First-principles data

LAK + Boltzmann transport with a constant mean free path gives Cu3P (copper(I) phosphide) (space group P-3m1, trigonal) (r2SCAN-relaxed structure) (remark: the same calculation in r2SCAN missed its lab check; the lattice has imaginary phonons at 295 K in one or more functionals) a 1/(e·abs(mean RH)) at 295 K of 3.67 ×10²² cm⁻³ and a Hall mobility per nm of mean free path at 295 K of 1.19 cm2/V·s.
PBEsol + Boltzmann transport with a constant mean free path predicts that CaRh2P2 (space group I4/mmm, tetragonal) (r2SCAN-relaxed structure) (remark: the same calculation in r2SCAN missed its lab check; so anisotropic that a polycrystal's value can lie far from the mean) has a 1/(e·abs(mean RH)) at 295 K of 4.62 ×10²² cm⁻³ and a Hall mobility per nm of mean free path at 295 K of 0.674 cm2/V·s.
HSE06 + Boltzmann transport with a constant mean free path predicts that Pt3Ge2 (space group Cmcm, orthorhombic) (r²SCAN geometry, a < c < b setting) (remark: the same calculation in r2SCAN missed its lab check) has a 1/(e·abs(mean RH)) at 295 K of 8.94 ×10²² cm⁻³ and a Hall mobility per nm of mean free path at 295 K of 0.539 cm2/V·s.
r²SCAN + Boltzmann transport with a constant mean free path gives full-Heusler Ni2HfSn (r2SCAN-relaxed structure) (remark: this method missed its lab check) a 1/(e·abs(mean RH)) at 295 K of 1.96 ×10²² cm⁻³ and a Hall mobility per nm of mean free path at 295 K of 2.34 cm2/V·s.
PBEsol + Boltzmann transport with a constant mean free path gives BaHg2Tl2 (space group P42/mnm, tetragonal) (r2SCAN-relaxed structure) (remark: the same calculation in r2SCAN missed its lab check; the mean Hall coefficient's sign depends on the scattering that is assumed) a 1/(e·abs(mean RH)) at 295 K of 5.86 ×10²² cm⁻³ and a Hall mobility per nm of mean free path at 295 K of 0.346 cm2/V·s.
PBEsol + Boltzmann transport with a constant mean free path gives Ni2Zn3Ge (space group Fd-3m, cubic) (r2SCAN-relaxed structure) (remark: the same calculation in r2SCAN missed its lab check) a 1/(e·abs(mean RH)) at 295 K of 2.82 ×10²² cm⁻³ and a Hall mobility per nm of mean free path at 295 K of 1.70 cm2/V·s.
PBEsol + Boltzmann transport with a constant mean free path predicts that BaCuP (space group P63/mmc, hexagonal) (r2SCAN-relaxed structure) (remark: the same calculation in r2SCAN missed its lab check; the mean Hall coefficient's sign depends on the scattering that is assumed; so anisotropic that a polycrystal's value can lie far from the mean) has a 1/(e·abs(mean RH)) at 295 K of 0.551 ×10²² cm⁻³ and a Hall mobility per nm of mean free path at 295 K of 1.64 cm2/V·s.
r²SCAN + spin-orbit coupling + Boltzmann transport with a constant mean free path gives Li3Au (space group Fm-3m, cubic) (r2SCAN-relaxed structure) (remark: the same calculation in r2SCAN missed its lab check; the lattice has imaginary phonons at 295 K in one or more functionals; the mean Hall coefficient's sign depends on the scattering that is assumed) a 1/(e·abs(mean RH)) at 295 K of 14.7 ×10²² cm⁻³ and a Hall mobility per nm of mean free path at 295 K of 0.328 cm2/V·s.
PBEsol + Boltzmann transport with a constant mean free path predicts that Ta3B4 (space group Immm) (r2SCAN structure, axes a < b < c) (remark: the same calculation in r2SCAN missed its lab check) has a 1/(e·abs(mean RH)) at 295 K of 4.83 ×10²² cm⁻³ and a Hall mobility per nm of mean free path at 295 K of 1.24 cm2/V·s.
PBEsol + Boltzmann transport with a constant mean free path predicts that Y5Al3C4 (space group P4/mbm, tetragonal) (r2SCAN-relaxed structure) (remark: the same calculation in r2SCAN missed its lab check) has a 1/(e·abs(mean RH)) at 295 K of 1.57 ×10²² cm⁻³ and a Hall mobility per nm of mean free path at 295 K of 1.31 cm2/V·s.
LAK + Boltzmann transport with a constant mean free path gives SrTl2 (space group P63/mmc, hexagonal) (r2SCAN-relaxed structure) (remark: the same calculation in r2SCAN missed its lab check) a 1/(e·abs(mean RH)) at 295 K of 0.203 ×10²² cm⁻³ and a Hall mobility per nm of mean free path at 295 K of 5.92 cm2/V·s.
HSE06 + Boltzmann transport with a constant mean free path predicts that BaIn2 (space group Imma, orthorhombic) (r2SCAN-optimized geometry with lattice parameters a < b < c) (remark: the same calculation in r2SCAN missed its lab check) has a 1/(e·abs(mean RH)) at 295 K of 0.673 ×10²² cm⁻³ and a Hall mobility per nm of mean free path at 295 K of 1.40 cm2/V·s.
r²SCAN + Boltzmann transport with a constant mean free path predicts that Y2RhSi3 (space group P63/mmc) (r2SCAN structure) (remark: this method missed its lab check) has a 1/(e·abs(mean RH)) at 295 K of 0.789 ×10²² cm⁻³ and a Hall mobility per nm of mean free path at 295 K of 2.59 cm2/V·s.
LAK + Boltzmann transport with a constant mean free path predicts that Lu5Ni2In4 (space group Pbam, orthorhombic) (r²SCAN meta-GGA geometry, axes labelled b, a, c from longest to shortest) (remark: the same calculation in r2SCAN missed its lab check; so anisotropic that a polycrystal's value can lie far from the mean) has a 1/(e·abs(mean RH)) at 295 K of 1.41 ×10²² cm⁻³ and a Hall mobility per nm of mean free path at 295 K of 2.13 cm2/V·s.
r²SCAN + spin-orbit coupling + Boltzmann transport with a constant mean free path predicts that BaIr2In9 (space group P6/mmm, hexagonal) (r2SCAN-relaxed structure) (remark: the same calculation in r2SCAN missed its lab check) has a 1/(e·abs(mean RH)) at 295 K of 0.523 ×10²² cm⁻³ and a Hall mobility per nm of mean free path at 295 K of 2.61 cm2/V·s.
r²SCAN + Boltzmann transport with a constant mean free path predicts that Ta3B2 (space group P4/mbm, tetragonal) (r2SCAN-relaxed structure) (remark: this method missed its lab check) has a 1/(e·abs(mean RH)) at 295 K of 2.20 ×10²² cm⁻³ and a Hall mobility per nm of mean free path at 295 K of 1.88 cm2/V·s.
HSE06 + Boltzmann transport with a constant mean free path gives Al6Re (space group Cmcm, orthorhombic) (relaxed using the r2SCAN functional, b the shortest axis and c the longest) (remark: the same calculation in r2SCAN missed its lab check; the mean Hall coefficient's sign depends on the scattering that is assumed; so anisotropic that a polycrystal's value can lie far from the mean) a 1/(e·abs(mean RH)) at 295 K of 3.86 ×10²² cm⁻³ and a Hall mobility per nm of mean free path at 295 K of 0.541 cm2/V·s.
r²SCAN + Boltzmann transport with a constant mean free path predicts that SrPb (space group Cmcm, orthorhombic) (r²SCAN meta-GGA geometry, axes labelled b, a, c from longest to shortest) (remark: this method missed its lab check; so anisotropic that a polycrystal's value can lie far from the mean) has a 1/(e·abs(mean RH)) at 295 K of 0.604 ×10²² cm⁻³ and a Hall mobility per nm of mean free path at 295 K of 2.81 cm2/V·s.
HSE06 + Boltzmann transport with a constant mean free path predicts that D019 MgCd3 (space group P63/mmc, hexagonal) (r2SCAN-relaxed structure) (remark: the same calculation in r2SCAN missed its lab check) has a 1/(e·abs(mean RH)) at 295 K of 5.19 ×10²² cm⁻³ and a Hall mobility per nm of mean free path at 295 K of 0.882 cm2/V·s.
r²SCAN + Boltzmann transport with a constant mean free path gives C14 Laves phase CsNa2 (r2SCAN-relaxed structure) (remark: this method missed its lab check) a 1/(e·abs(mean RH)) at 295 K of 0.976 ×10²² cm⁻³ and a Hall mobility per nm of mean free path at 295 K of 1.77 cm2/V·s.
PBEsol + Boltzmann transport with a constant mean free path gives full-Heusler ScPd2Sn (r2SCAN-relaxed structure) (remark: the same calculation in r2SCAN missed its lab check) a 1/(e·abs(mean RH)) at 295 K of 1.59 ×10²² cm⁻³ and a Hall mobility per nm of mean free path at 295 K of 2.79 cm2/V·s.
LAK + Boltzmann transport with a constant mean free path gives safflorite (cobalt diarsenide) (space group Pnnm, orthorhombic) (r²SCAN meta-GGA geometry, axes labelled b, a, c from longest to shortest) (remark: the same calculation in r2SCAN missed its lab check; so anisotropic that a polycrystal's value can lie far from the mean) a 1/(e·abs(mean RH)) at 295 K of 8.02 ×10²² cm⁻³ and a Hall mobility per nm of mean free path at 295 K of 0.329 cm2/V·s.
PBEsol + Boltzmann transport with a constant mean free path gives YAl2Si2 (space group P-3m1, trigonal) (r2SCAN-relaxed structure) (remark: the same calculation in r2SCAN missed its lab check; so anisotropic that a polycrystal's value can lie far from the mean) a 1/(e·abs(mean RH)) at 295 K of 1.13 ×10²² cm⁻³ and a Hall mobility per nm of mean free path at 295 K of 3.16 cm2/V·s.
LAK + Boltzmann transport with a constant mean free path gives Pt5TlAs (space group P4/mmm, tetragonal) (r2SCAN-relaxed structure) (remark: the same calculation in r2SCAN missed its lab check) a 1/(e·abs(mean RH)) at 295 K of 1.27 ×10²² cm⁻³ and a Hall mobility per nm of mean free path at 295 K of 1.29 cm2/V·s.